Simulation summary

1. monoclinic AlB7N8 (Cm), at 1 GPa: GFN1-xTB (tight binding) (remark: doubtful: it relaxed to a cell whose proportions differ from the given one's by over 8%) CBM effective mass 1.20 m_0
2. tetragonal LiC (I41/acd): PBEsol single-crystal elastic constant C33 79.29 GPa, single-crystal elastic constant C44 22.57 GPa, Poisson's ratio (Voigt–Reuss–Hill average) 0.244, longitudinal wave speed cL in a polycrystal 7.589 km s⁻¹, vt (polycrystal) 4.419 km s⁻¹, θD^el 646.7 K